compound, space group, case, functional, remark, top optical phonon [cm-1]
BiSbS2I2, "Pmn21, orthorhombic", "uniaxial [100] strain of +1.5%, laterally clamped", PBE+D3(BJ), without LO-TO splitting, 310
Ti2WPtSi4, "Pm, monoclinic", -, PET-OMat-S (machine-learned potential), without LO-TO splitting, 413